Computed values

gas-phase DEA pathway of In(SiCl₃)Cl₂ with InCl₂⁻ as the ionic fragment and SiCl₃ as the neutral fragment by ωB97M-V//ωB97X-D3(BJ) (remark: not checked against measurements) => thermodynamic energy threshold E_thr at 0 K -0.73 eV
the gas-phase dissociative ionization e⁻ + AsPhCl2 → AsCl2 + Ph⁺ + 2 e⁻ by B2GP-PLYP-D3(BJ)//ωB97X-D3(BJ) (remark: not checked against measurements) => thermodynamic energy threshold E_thr at 0 K 11.34 eV
the gas-phase ion-pair formation e⁻ + TiMe3 → TiMe2⁺ + CH3⁻ + e⁻ by r2SCAN-D4//ωB97X-D3(BJ) (remark: not checked against measurements) => thermodynamic energy threshold E_thr at 0 K 9.47 eV
the gas-phase dissociative ionization e⁻ + Ni(O)H → NiH + O⁺ + 2 e⁻ by PBE0-D3(BJ)//ωB97X-D3(BJ) (remark: not checked against measurements; a ground state's spin is unsure) => thermodynamic energy threshold E_thr at 0 K 16.82 eV
the gas-phase dissociative ionization e⁻ + GaS → Ga⁺ + S + 2 e⁻ by ωB97M-V//ωB97X-D3(BJ) (remark: not checked against measurements) => thermodynamic energy threshold E_thr at 0 K 9.42 eV
the gas-phase ion-pair formation e⁻ + Cu(OMe) → Cu⁻ + OCH3⁺ (rearranged) + e⁻ by r2SCAN-D4//ωB97X-D3(BJ) (remark: not checked against measurements) => thermodynamic energy threshold E_thr at 0 K 8.65 eV
gas-phase dissociative ionization e⁻ + WOF4(OMe2) → WOF3(OMe2) + F⁺ + 2 e⁻ by PBE0-D3(BJ)//ωB97X-D3(BJ) (remark: not checked against measurements) => thermodynamic energy threshold E_thr at 0 K 22.47 eV
Br⁻ formation from gaseous SeHBr by electron-induced ion-pair dissociation, leaving SeH⁺ by CCSD(T)//ωB97X-D3(BJ) (remark: not checked against measurements) => thermodynamic energy threshold E_thr at 0 K 8.52 eV
gas-phase dissociative electron attachment e⁻ + MoO2(NMe2)2 → MoO(NMe2)2⁻ + O by B2GP-PLYP-D3(BJ)//ωB97X-D3(BJ) (remark: not checked against measurements) => thermodynamic energy threshold E_thr at 0 K 6.42 eV
the gas-phase dissociative ionization e⁻ + Ir(dmae) → Ir + dmae⁺ (rearranged) + 2 e⁻, dmae: 2-dimethylaminoethoxo by ωB97M-V//ωB97X-D3(BJ) (remark: not checked against measurements) => thermodynamic energy threshold E_thr at 0 K 8.19 eV
reaction CF₃CF=CHF(g) + e⁻ → CHFCFCF₂(g) + F⁻(g), parent molecule: (Z)-1,2,3,3,3-pentafluoropropene by ωB97M-V//ωB97X-D3(BJ) (remark: not checked against measurements) => thermodynamic energy threshold E_thr at 0 K 1.70 eV
the gas-phase dissociative ionization e⁻ + ZnHMe → ZnH + CH3⁺ + 2 e⁻ by r2SCAN-D4//ωB97X-D3(BJ) (remark: not checked against measurements) => thermodynamic energy threshold E_thr at 0 K 13.06 eV
AsBr + O⁻ channel of DEA to gaseous AsOBr by CCSD(T)//ωB97X-D3(BJ) (remark: not checked against measurements) => thermodynamic energy threshold E_thr at 0 K 3.77 eV
gas-phase dissociative ionization e⁻ + AlHEt → AlH⁺ + C2H5 + 2 e⁻ by CCSD(T)//ωB97X-D3(BJ) (remark: not checked against measurements) => thermodynamic energy threshold E_thr at 0 K 9.97 eV
the gas-phase dissociative electron attachment e⁻ + SnMeCl3 → SnCl3⁻ + CH3 by PBE0-D3(BJ)//ωB97X-D3(BJ) (remark: not checked against measurements) => thermodynamic energy threshold E_thr at 0 K -1.19 eV
F-loss channel forming SiFClBr⁻ in DEA to gaseous SiF₂ClBr by PBE0-D3(BJ)//ωB97X-D3(BJ) (remark: not checked against measurements) => thermodynamic energy threshold E_thr at 0 K 3.64 eV